Calculated properties

RPBE ΔSCF on r2SCAN+rVV10 geometries gives a Cl atom (bonded to 3 Ru of the surface) of reacted SiMe2Cl2 (split into C2H6ClSi (on O and Ru) and Cl (on Ru)) on Ru(0001) slab with an ordered (2×2) overlayer of O adatoms in threefold hcp positions (¼ monolayer) (surface coverage 0.99 nm⁻²) (remark: its lab check passed, but had no case like this; other products may be lower) a Cl 2p3/2 binding energy (referenced to the Fermi level, calibrated to one measured line) of 198.62 eV.
optB88-vdW//r2SCAN+rVV10 predicts that the reaction N-[C3H7Cl2Si]* + HfCp(NMe2)3 → N-Hf(C5H5)(NMe2)2* + [C3H7Cl2Si]NMe2 (HfCp(NMe2)3 = (cyclopentadienyl)tris(dimethylamido)hafnium) at a full inhibitor layer of trichloro(propyl)silane (bound by Si(nPr)Cl3 + H* → SiC3H7Cl2* + HCl; 2.6 per nm²), less one molecule per cell, on amorphous Si₃N₄ with surface densities of 4.3 NH₂ and 4.3 NH per nm² (in-plane cell area 1.16 nm²) (remark: not checked against measurements; from a constrained structure, not a true saddle; its edge-sharing tetrahedra may be unusually reactive; one patch of a glass that a learned potential made; the slab has a lower form) has a saddle-point energy relative to the isolated reactants of 2.78 eV and a surface reaction barrier starting from the adsorbed state of 3.76 eV.
PBEsol ΔSCF on HSE06 geometries gives an O atom (bonded to 1 Ga at 1.87 Å, 2 Zn at 2.04 to 2.17 Å and 1 In at 2.17 Å; 3.5 Å from the defect's centre; 4.1 Å into the amorphous InGaZnO4 from the interface) at interstitial H (charge +1; 4.7 Å into the amorphous InGaZnO4 from the interface) in a stack of all-amorphous Al₂O₃-on-InGaZnO₄ stack (remark: atoms' shifts narrowly missed their lab check; one small model of the interface; includes a wider rearrangement of the stack) an O 1s final-state shift, referenced to the mean peak position in the interior of the pristine amorphous InGaZnO₄ of 0.03 eV.
RPBE//r2SCAN+rVV10 predicts that the etch step *WBr + *Br → WBr2(g) (the W is an adatom, and takes Br from the terrace) on W(110) with 3.5 Br per nm² on its terrace (1.13 nm² cell) (remark: not checked against measurements; a higher saddle may lie on the way) has a reverse barrier height referenced to the adsorbed products of 0.60 eV.
rev-vdW-DF2 gives the band of the antisymmetric Hf-O stretch of O bonded to three Hf (mixed with the skeletal bend at Hf bonded to Cl and six O; one mode per cell) at the reacting site before the step O-HfCl3* + H2O → O-HfCl2(OH)* + HCl (earlier: HfCl4 binds at O-H and loses Cl as HCl) on hydroxylated monoclinic HfO2(-111), with 2.3 terminal OH and 2.3 bridging OH per nm² (1.3 nm² cell) (remark: not checked against measurements) an IR intensity per cell with the field normal to the surface of 82 km/mol.
r2SCAN+rVV10//rev-vdW-DF2 gives CHNH₂(ads) → CHNH(ads) + H(ads) on CoSi₂(110) with mixed Co/Si termination (remark: the same calculation in rev-vdW-DF2 missed its lab check) a reaction barrier measured from the adsorbed reactant of 0.98 eV.
transition-state theory on ωB97M-V//r2SCAN+rVV10 gives the etch step (*Si)2(*SiBr)SiBr + HBr(g) → (*Si)(*SiBr)SiBr2 + *SiH (HBr breaking the Si-Si back bond) on dimer-reconstructed Si(100)-(2×1) surface with each dimer atom capped by one Br (1.18 nm² slab cell) (remark: r2SCAN+rVV10 missed its lab check on barriers; a higher saddle may lie on the way; other bonds change too) a log10 of the rate of passing over the activation barrier in s⁻¹ per available site, gas reactant at 1 Torr, 25 °C of -31.6, a log10 of the rate of passing over the activation barrier in s⁻¹ per available site, gas reactant at 1 Torr, 250 °C of -16.9, a log10 of the rate of passing over the activation barrier in s⁻¹ per available site, gas reactant at 1 Torr, 600 °C of -9.0, a log10(k/s⁻¹) from the adsorbed state at 25 °C of -25.5 and a log10(k/s⁻¹) from the adsorbed state at 250 °C of -9.7.
HSE06 on r2SCAN geometries predicts that a Zn atom (bonded to 5 O; 3.16 Å from the defect) at interstitial H (charge -1; as H on metal; nearest metals In at 1.8 Å, In at 2.0 Å, Zn at 3.0 Å, Zn at 3.0 Å and Zn at 3.2 Å) in a-InGaZnO (In:Ga:Zn = 1:1:4) (remark: such values missed their lab check; a learned potential made the glass; usually not the lowest form at this charge; includes a lasting rearrangement of the glass) has an electric quadrupole interaction constant C_Q(⁶⁷Zn) of -13.2 MHz.
RPBE on rescaled rev-vdW-DF2 geometries gives Rh(111) with subsurface interstitial O (oxygen overlayer of 5.3 atoms/nm² (3 per cell), most loosely bound atom at its most stable interstitial site within a depth of 2.15 Å, others left adsorbed) (remark: the same calculation in rev-vdW-DF2 missed its lab check on pure metals) an energy with respect to surface-adsorbed O of 2.17 eV.
harmonic transition-state theory on optB88-vdW//rev-vdW-DF2 gives the elementary step acac* + O* → CH₃C(O)CC(CH₃)O* + OH* on the (110) surface of molybdenum (acac: acetylacetonate) (remark: the same calculation in rev-vdW-DF2 missed its lab check on barriers) a log10 of the forward reaction rate per site in s⁻¹ at unit coverages and 200 °C of -3.5, a log10 of the forward reaction rate per site in s⁻¹ at unit coverages and 300 °C of -0.6, a log10 of the forward reaction rate per site in s⁻¹ at unit coverages and 400 °C of 1.4 and a log10 of the reverse rate constant in s⁻¹ at 300 °C, per site at unit coverages of 4.2.
hybrid DFT (HSE06) gives interstitial H in a stack of monoclinic HfO2(010) between W(110) electrodes with 5.6 more O per nm² (in the electrode, 3.3 Å from interface 1, 9.4×10¹³ cm⁻²) (remark: one site in one model; not checked against measurements) a defect formation energy at the electrode Fermi level, referenced to H₂ molecules of 0.79 eV.
DFT (PBEsol) gives NiAl (CsCl structure) Σ3 (111)[11̄0] STGB containing interstitial C (solute coverage of 1.76 nm⁻²) (remark: not checked against measurements) a minimum E_seg with respect to an equivalent bulk NiAl site (negative if bound) of -1.21 eV.
r2SCAN+rVV10 gives the coincidence interface of Si-terminated CoSi2(111) with bcc Ta(110) (5:8 surface unit cells, twist angle 24.7°, in-plane strain in Ta of 0.5% and -1.5%) (remark: not checked against measurements; an idealized interface) a W_cl inside CoSi₂ (interfacial CoSi₂ layer stays attached) of 3.54 J/m^2.
ωB97M-V//ωB97X-D3(BJ) predicts that the gas-phase dissociation PtMe2(cod)⁻ → PtMe(cod)⁻ (rearranged) + CH3 (cod: 1,5-cyclooctadiene) (remark: not checked against measurements; more diffuse functions might bind the anion more; the ion is at best metastable; a dipole-bound anion wouldn't show in this basis) has a dissociation energy at 0 K of 1.67 eV.
DFT (LDA) predicts that Lu-substituted wurtzite GaN (16.7% cation-site substitution) ((0001) film, in-plane biaxial strain -1%, a single quasi-random Ga₄₀Lu₈N₄₈ configuration, best (lowest) unconstrained path found for reversing P in 48 f.u.) (remark: not checked against measurements) has a ferroelectric switching barrier of 104.5 meV per formula unit.
r2SCAN+rVV10 predicts that the reaction O-H* + Hf(NMe2)4 → O-Hf(NMe2)3* + HNMe2 (Hf(NMe2)4 = tetrakis(dimethylamido)hafnium) at a full inhibitor layer of (dimethylamino)trimethylsilane (bound by SiMe3(NMe2) + H* → SiC3H9* + C2H7N; 3.9 per nm²) on amorphous Ta₂O₅ surface with an OH density of 4.7 nm⁻² (in-plane cell area 1.27 nm²) (remark: not checked against measurements; from a constrained structure, not a true saddle; one patch of a glass that a learned potential made; the slab has a lower form) has a saddle-point energy relative to the isolated reactants of 4.56 eV and a surface reaction barrier starting from the adsorbed state of 5.25 eV.
ωB97M-V//ωB97X-D3(BJ) predicts that the gas-phase reaction MoCl5 + Si(OOH)(OSiH3)3 → Mo(OOSi(OSiH3)3)Cl4 + HCl (second reactant: a molecular model of a hydroperoxide; surface modeled: silica) (remark: another of the model's groups binds in the highest saddle, which may lie too low) has an Eckart tunneling coefficient of the highest-lying transition state at 100 °C of 1.4, an Eckart tunneling coefficient of the highest-lying transition state at 200 °C of 1.2, an Eckart tunneling coefficient of the highest-lying transition state at 300 °C of 1.2 and an Eckart tunneling coefficient of the highest-lying transition state at 400 °C of 1.1.
r2SCAN+rVV10 gives WF6 adsorbed on GaN(0001), with NH2 on three in four of the top Ga atoms and NH3 on the rest (coverage 0.95 per nm², intact) (remark: not checked against measurements; the gap nearly closes, so it's sensitive to the cell and method; the slab has an unscreened polarization field) an adsorption energy (negative if bound) of -0.33 eV.
r2SCAN with half a core hole gives an O atom (neighbours Zn at 1.96 Å (which has 4 O), In at 2.08 Å (5 O), In at 2.09 Å (6 O); 3.01 Å from the defect) at an O vacancy (charge 0; the missing O was bonded to 1 In and 2 Ga; nearest metals Ga at 1.6 Å, Ga at 1.6 Å, In at 2.7 Å, Ga at 3.2 Å and Zn at 3.3 Å) in a-InGaZnO (In:Ga:Zn = 2:1:2) (broadening of 1 eV, energy axis shifted so the ZnO peak matches experiment) (remark: not checked against measurements; a learned potential made the glass) a peak absorption cross section at the oxygen K edge (1st peak out of 2) of 0.83 Mb and an O K-edge absorption cross section at the 2nd of 2 peaks of 1.03 Mb.
transition-state theory with Eckart tunneling on PBE0-D3(BJ)//ωB97X-D3(BJ) predicts that the gas-phase silylation Nb(CH3O)5 + SiH4 → Nb(CH3O)4(SiH3) + CH3OH (remark: not checked against measurements) has a log10(k_∞/cm³ molecule⁻¹ s⁻¹) at 100 °C of -29.4, a log10(k_∞/cm³ molecule⁻¹ s⁻¹) at 200 °C of -26.1, a log10(k_∞/cm³ molecule⁻¹ s⁻¹) at 300 °C of -23.8 and a log10(k_∞/cm³ molecule⁻¹ s⁻¹) at 400 °C of -22.2.
r2SCAN+rVV10 gives tetragonal P42/nmc Hf₀.₅Zr₀.₅O₂ with In and Ta substituting 6.25% and 6.25% of the cations, respectively (zero external stress, random alloy modelled by one Hf₁₄Zr₁₄In₂Ta₂O₆₄ SQS) (remark: not checked against measurements) a min(a_pc, b_pc, c_pc) of 5.064 angstrom, an intermediate axis length of the pseudocubic unit cell of 5.070 angstrom and a pseudocubic long-axis length of 5.207 angstrom.
HSE06 (partly with r2SCAN force constants) + T-matrix and Boltzmann transport gives Cl_{C} in 3C-SiC (charge state +1, free-carrier scattering neglected, defect concentration 1 × 10²⁰ cm⁻³) (remark: the same calculation in r2SCAN missed its lab check on dopants that give free carriers; the defect's scattering is probably a little low; may not be converged in the phonon mesh; from a small supercell, whose images affect the defect strongly) a κ_lat at 300 K with the defect modeled as a pure force-constant perturbation of 266 W/m-K.
ωB97M-V/SMD//B3LYP-D4 predicts that the aqueous cleavage of the Si-O bond of Si(OSi(OH)3)2F-OSi(OH)3 (a cluster model of SiO2) by HF with H3O⁺ (3 further explicit waters, etchant at 1 mol/L, its parts already together, associative path) (remark: this method missed its lab check; the change with temperature is unreliable) has a Gibbs free energy barrier at 80 °C (largest rise from the reactants or any preceding minimum) of 80.7 kJ mol⁻¹ and a log10 of the Eyring rate constant per bond (s⁻¹) at 80 °C and 1 M preassociated etchant of 0.9.
HSE06 on r2SCAN geometries gives an O atom (bonded to 2 In, 1 Ga and 1 Zn; 3.20 Å from the defect) at interstitial H (charge +1; as a hydroxyl; nearest metals Zn at 2.5 Å, In at 2.6 Å, Zn at 2.6 Å, In at 2.8 Å and In at 3.0 Å) in amorphous InGaZnO4 of low density (4.75 g/cm³) (remark: such values missed their lab check; a learned potential made the glass) a ¹⁷O C_Q of -1.74 MHz.